Simulation summary

rhombohedral HfNbO4 (R-3m) / GGA-PBEsol (remark: doubtful: it includes the strain energy of another functional's geometry) / ΔE_f: -3.16 eV/atom